ThTl$_{4}$Te$_{4}$ in C2/m, at 300 K by r²SCAN+rVV10 -> lattice thermal conductivity (κ$_{l}$) along [100] 0.36 W/mK, lattice contribution to the b-axis thermal conductivity 0.54 W/mK, lattice part of the thermal conductivity along c 0.39 W/mK
aluminium monotelluride (AlTe) in C2/m, at 600 K by r²SCAN+rVV10 -> phononic part of the thermal conductivity 2.7 W/mK, lattice thermal conductivity without isotope scattering 2.7 W/mK, lattice thermal conductivity of a polycrystal with 100 nm grains 1.9 W/mK, phonon thermal diffusivity D$_{ph}$ 2.1 mm²/s, isochoric heat capacity per unit volume 1.29 MJ/(m³ K), C$_{v}$-weighted anharmonic phonon linewidth as % of frequency 1.7
PtK$_{2}$C$_{2}$ in P$\bar{3}$m1, at 300 K by DFT (r2SCAN) -> phononic part of the thermal conductivity 8.4 W/mK, lattice thermal conductivity without isotope scattering 8.5 W/mK, lattice thermal conductivity of a polycrystal with 100 nm grains 6.3 W/mK, phonon thermal diffusivity D$_{ph}$ 5.9 mm²/s, isochoric heat capacity per unit volume 1.44 MJ/(m³ K), C$_{v}$-weighted anharmonic phonon linewidth as % of frequency 2.4
ZnV2O6 in P-1, at 600 K by DFT (r2SCAN) -> lattice thermal conductivity (κ$_{l}$) along [100] 2.0 W/mK, lattice contribution to the b-axis thermal conductivity 2.0 W/mK, lattice part of the thermal conductivity along c 2.3 W/mK